Simulation summary

monoclinic Bi2Np in P21/m, (011)-oriented surface | RPBE | ΔE_H (RPBE) 0.32 eV | energy of adsorption of CO (GGA-RPBE) -0.69 eV | RPBE-calculated ΔE_ads(H) − ΔE_ads(CO) 1.01 eV
tetragonal ZrTmSb in I4/mmm, (001)-oriented surface | RPBE | ΔE_H (RPBE) -0.21 eV | ΔE_N (RPBE) 0.23 eV | RPBE adsorption energy difference E_ads(H) − E_ads(N) -0.45 eV
ZrVGe in I4/mmm, (001) surface | RPBE | ΔE_H (RPBE) -0.35 eV
tetragonal V5Ge3 in I4/mcm, (101)-oriented surface | RPBE | ΔE_H (RPBE) -0.91 eV | ΔE_N (RPBE) -2.26 eV | RPBE adsorption energy difference E_ads(H) − E_ads(N) 1.35 eV
trigonal Zn2Rh3Ge in P-3m1, (11-20)-oriented surface | RPBE | ΔE_H (RPBE) -0.31 eV | energy of adsorption of CH3 (GGA-RPBE) 0.94 eV | RPBE-calculated ΔE_ads(H) − ΔE_ads(CH3) -1.25 eV
triclinic V6PbS8 in P1, (001)-oriented surface | RPBE | ΔE_H (RPBE) -0.88 eV
Heusler InAu2U, (110)-oriented surface | RPBE | ΔE_H (RPBE) -0.04 eV | energy of adsorption of CO (GGA-RPBE) -0.78 eV | RPBE-calculated ΔE_ads(H) − ΔE_ads(CO) 0.74 eV
tetragonal AgPdZr in I4mm, (110)-oriented surface | RPBE | ΔE_H (RPBE) -0.27 eV